| Formula | Space group | Case | Method | Remark | ΔE<sub>sub</sub> [eV] |
|---|---|---|---|---|---|
| NbMo<sub>3</sub>Se<sub>6</sub>Te<sub>2</sub> | P1 | Br<sub>Te</sub> (next to 1 Mo and 2 Nb), 1 in 4 | rVV10 | doubtful: it relaxed to a cell whose proportions differ from the given one's by over 8% | -1.30 |
| ScGaAlN<sub>3</sub> | Cmc2<sub>1</sub> | Mg<sub>Sc</sub>, 1 in 4 | DFT (PBEsol) | doubtful | 3.42 |
| Mg3TaPd4 | P4/mmm | V substituting for Ta, 1 in 4 | r²SCAN+D3(BJ)-ATM | doubtful: it includes the strain energy of another functional's geometry | 0.15 |
| GeTiTe<sub>3</sub> | - | P<sub>Te</sub> in a sheet, 1 in 24 | DFT (PBEsol) | doubtful: a missing or small moment may come from starting with too little spin, or none | 0.22 |
| CaGa<sub>4</sub>O<sub>7</sub> | C2/c | B<sub>Ga</sub> (site 2 of 2), 1 in 16 | HSE06 hybrid DFT | - | -0.54 |
| NaReF<sub>6</sub> | Fm-3m | Cr<sub>Re</sub>, 1 in 4 | DFT (PBEsol) | - | -1.08 |
| TiAu<sub>2</sub> | I4/mmm | W<sub>Ti</sub>, 1 in 9 | DFT (PBEsol) | - | 2.98 |
| SrMg6Al2 | P4/mmm | K substituting for Sr, 1 in 4 | r2SCAN meta-GGA | - | 1.51 |